Simulation summary

Calculations on a tetragonal Ta4WRu(110) slab (No. 123) (9.0 Å film) with PBEsol yield a work function of 4.66 eV. Calculations on the (010) surface of TiMoAl2 (Imm2) (8.4 Å film) with HSE03 yield a work function of 4.28 eV. With HISS, we obtain for a trigonal RuRh3Co2(11-20) slab (No. 156) (4.0 Å film) a work function of 4.49 eV. With PBEsol, we obtain for a tetragonal IrNiCu2(110) slab (No. 99) (9.2 Å film) a work function of 5.13 eV. Calculations on a monoclinic Ti2W2C3(001) slab (No. 12) (10.3 Å film) with r2SCAN yield a work function of 4.06 eV. Calculations on a tetragonal Y2RuNi(110) slab (No. 123) (7.1 Å film) with r2SCAN yield a work function of 3.67 eV. Calculations on a tetragonal Au4Al(101) slab (No. 87) (11.6 Å film) with r2SCAN+SOC yield a work function of 4.92 eV. With PBEsol, we obtain for a (001)-cut slab of Pd2Te (about 12 Å thick, with Pt for the outermost Pd) a work function of 4.98 eV.